Simulation summary

compound  space group  case  functional  result  measured
SrNi4Ge4  I4/m  -  r²SCAN  atomic volume 16.1 A^3/atom  -
Na2CdZnF6  R3  -  a switching path (energies and Berry phases in r²SCAN)  intrinsic coercive field 26.9 MV/cm  -
K2CdI2F2  I4/mmm  -  r²SCAN+rVV10  frequency of the lowest Γ-point optical mode 44 cm-1; ω_max(Γ) with LO–TO splitting 331 cm-1  -
cubic BaSnO3  Pm-3m  -  r²SCAN  ε_s 18.3  static permittivity = 18 (perovskite, 298 K)
LiMgPdAl  F-43m  -  GGA-PBEsol  ρ(300 K) for 8 nm × 8 nm wire 16.0 μΩ·cm  -
GeBr3Cl  P63mc  -  r²SCAN  Cl EFG V_zz 27.26 10²¹ V/m²; EFG asymmetry parameter η at Cl 0.00; ν_NQR(³⁵Cl) 26.92 MHz; C_Q(³⁵Cl) 53.84 MHz  -
SnO  P21/c  -  r²SCAN  r2SCAN starting-point direct band gap 1.60 eV  SnO (P4/nmm): smallest direct gap = 2.27 eV
BaNi2Sb2  I4/mmm  -  r²SCAN+rVV10  hyperbolic bandwidth 0.00 eV; chroma in the L*a*b* color space 12; color coordinate L* 68; a* (CIE 1976 L*a*b*) 8; b* 10; minimum ħω_p over polarizations 4.18 eV  -
HfZr  P-6m2  -  GGA-PBEsol  ρ(300 K) for 8 nm × 8 nm wire 62.3 μΩ·cm  -
YSn3As4  Pm-3m  -  r²SCAN  volumetric mass density 6.35 g cm⁻³; energy above the convex hull of competing phases 93 meV/atom; cohesive energy (E_coh) 3.59 eV atom⁻¹; Fermi-level density of states 0.32 per eV per atom  -
Ti2NbIn  P4/mmm  -  r²SCAN  heat of formation -0.20 eV atom⁻¹  -
NaSnP  P63mc  -  an independent-particle absorption spectrum (r²SCAN, shifted to HSE06's gap)  IPA optical dielectric constant 9.43; theoretical absorption onset relative to the band gap 0.85 eV  -
CaLu2BiPo2  P-3m1  -  r²SCAN+rVV10  volumetric mass density 9.14 g cm⁻³; energy above the convex hull of competing phases 16 meV/atom; cohesive energy (E_coh) 4.31 eV atom⁻¹; Fermi-level density of states 0.26 per eV per atom  -
RbCu3Br2Cl2  C2  -  r²SCAN  orientation-averaged dn/dp 67.89 10⁻³ per GPa; max. AOFM for longitudinal acoustic waves 109.73 10⁻¹⁵ s³/kg; highest value of the Brillouin figure n⁷p²/(ρv) 1005 10⁻⁹ m² s/kg  -
Ca2ZrTiO6  R3  -  an optimally tuned hybrid with spin-orbit coupling  theoretical band gap 5.56 eV  -
Zr7Sn  P-6m2  -  PBEsol, at 300 K with vibrations  PBEsol volume at 300 K including vibrational effects 22.18 A^3/atom  -
Nb6PdAs  Pm-3  -  GGA-PBEsol  heat of formation -0.24 eV atom⁻¹  -
Cs2YInBr6  P21/c  -  r²SCAN+rVV10  atomic volume 38.9 A^3/atom  -
Sc5Tl3  P63/mcm  -  GGA-PBEsol  total magnetic moment per atom 0.00 μB/atom  -
NaCuO2  Pnma  -  r²SCAN  volumetric mass density 4.38 g cm⁻³; energy above the convex hull of competing phases 16 meV/atom; cohesive energy (E_coh) 3.81 eV atom⁻¹  -
LiNbF6  R-3  -  r²SCAN+D4  volumetric mass density 3.45 g cm⁻³; energy above the convex hull of competing phases -83 meV/atom  -
K2LiGaF6  Fm-3m  -  r²SCAN, of the electrons alone, at long wavelengths  refractive index 1.450; birefringence 0.000  -
Na2ZnCoF6  C2/m  -  r²SCAN+U  atomic volume 11.3 A^3/atom  -
CuPN2  R-3m  temperature: 300, grain: 20  r²SCAN  isotopically pure average lattice thermal conductivity at 300 K (r2SCAN, BTE) 125.71 W/(m K); r2SCAN Boltzmann-equation mean phonon linewidth relative to frequency at 300 K 0.5 %; coherence fraction κ_C/(κ_P + κ_C) at 300 K from r2SCAN BTE calculations 0.0 %; r2SCAN BTE 4ph share of heat-carrying phonon scattering at T = 300 K 9 %  -